Calculated properties

## TaPt6Al (space group No. 123), neutral Al-on-Pt antisite defect (next to 8 Pt and 4 Ta), 32-atom cell, chemical potentials of the pure elements
rVV10 results
E_f: 0.54 eV

## Pa3P4 (space group No. 220), neutral P monovacancy, supercell of 28 atoms, under protactinium-rich conditions
DFT (r2SCAN) results
E_f: 0.81 eV

## InGa3As3Sb (space group No. 160), neutral Sb monovacancy, 32-atom cell, chemical potentials of the pure elements
DFT-PBEsol results
E_f: 0.61 eV

## V3Rh5 (space group No. 38), neutral vanadium monovacancy (site 2 of 3), supercell of 32 atoms, under rhodium-rich conditions
DFT-PBEsol results
E_f: 1.48 eV